## Cu2SnSe2S (space group No. 36), p-type conduction
r²SCAN + spin-orbit coupling results
remark: The undoped crystal's own electrons and holes change the coefficient by 10 μV/K or more up to 10¹⁹ per cm³ at 300 K, up to 10²⁰ at 600 K and up to 10²⁰ at 900 K, and the second set's often at heavier doping and lower temperature too. Those values, of which some even have their sign reversed, hang on the gap, and on giving electrons and holes the same relaxation time. r2SCAN usually makes a gap too narrow. HSE06 gives these bands a gap of 0.43 eV
maximum power factor divided by relaxation time at 300 K with a Seebeck coefficient magnitude of at least 100 μV/K: 11 ×10¹⁰ W/(m K² s)

## ordered Mg0.5Zn0.5Te (space group No. 8), conduction electrons
r²SCAN + spin-orbit coupling results
(PF/τ)_max (300 K): 5.9 ×10¹⁰ W/(m K² s)
(PF/τ)_max (600 K): 23 ×10¹⁰ W/(m K² s)
(PF/τ)_max (900 K): 46 ×10¹⁰ W/(m K² s)